Calculated properties

crystal & space group & case & theory & remark & result \\
\hline
Na$_{2}$PbSnCl$_{6}$ & No. 146 & - & PBEsol+D3 & - & C13 17.27 GPa; C33 19.06 GPa; C44 6.21 GPa; Poisson's ratio (Hill) 0.383; v$_{L}$ (polycrystal) 2.796 km s⁻¹; aggregate shear-wave velocity V$_{S}$ 1.219 km s⁻¹ \\
Ag$_{2}$SnSTe$_{2}$ & No. 36 & - & HISS & - & calculated minimum direct band gap 0.938 eV \\
KPbIrH6 & P3m1 & - & PET-OMAD-S (machine-learned potential) & - & atomic volume 13 Å3/atom \\
MoSn$_{2}$S$_{6}$ & No. 148 & - & PBEsol+DMFT & - & calculated band gap E$_{g}$ 0.0 eV \\
SnPb$_{3}$Ge$_{2}$Si$_{2}$ & No. 5 & - & GGA-PBEsol & - & density of states N(E) averaged over approximately E$_{F}$ ± 0.4 eV 0.185 states/eV per atom; mixing enthalpy with respect to I212121 Sn$_{2}$GeSi and I212121 Pb$_{2}$GeSi 0.396 meV/atom \\
CuGa$_{3}$P$_{2}$Se$_{2}$ & No. 115 & - & GGA-PBEsol & without LO-TO splitting & ω$_{max}$(Γ) 364 cm-1 \\
Al3Au4Sn & Im-3m & - & GGA-PBEsol & - & density of states N(E) averaged over approximately E$_{F}$ ± 0.2 eV 0.412 states/eV per atom \\
MgNi3Ag2 & P-3m1 & on the lattice of MgPd3Ag2 & GGA-PBEsol & - & density of states N(E) averaged over approximately E$_{F}$ ± 0.2 eV 0.829 states/eV per atom \\